Calculated properties

Within r²SCAN+rVV10, the reaction NH3(g) + CH3* → NH2* + CH4(g) (exchange with a surface group; the molecule's H atom bonds to the surface group's C atom, and the rest of the molecule stays on the surface) at a surface Ga atom on GaN (0001) (otherwise H-covered, in-plane strain: −3.0%) (H on three top atoms in four, a neighbouring Ga bears H, 0.99 nm² cell) (remark: not checked against measurements) is found to have a ΔE‡ (from the adsorbed state) of 1.51 eV, a transition-state energy relative to the separated reactants of -0.47 eV and an activation energy of the reverse reaction starting from the adsorbed products of 0.19 eV.